gaseous GaF2Cl, name: chlorodifluorogallium by r²SCAN-D4//ωB97X-D3(BJ) (remark: not checked against measurements) → IP_ad 12.15 eV, vertical electron affinity EA_v 0.66 eV, adiabatic electron affinity EA_ad 1.96 eV, VDE of the anion 3.25 eV
gaseous AgF2, name: silver difluoride by CCSD(T)//ωB97X-D3(BJ) (remark: not checked against measurements; a ground state's spin is unsure) → IP_ad 12.50 eV
gaseous CuBr, name: copper monobromide by CCSD(T)//ωB97X-D3(BJ) (remark: not checked against measurements; includes a large, rough spin-orbit shift) → IP_ad 9.56 eV
gaseous SiClBrI2, name: bromochlorodiiodosilane by CCSD(T)//ωB97X-D3(BJ) (remark: not checked against measurements) → IE_ad (rearranged cation structure) 9.42 eV, vertical electron affinity EA_v 0.31 eV, adiabatic electron affinity EA_ad 1.53 eV, VDE of the anion 2.62 eV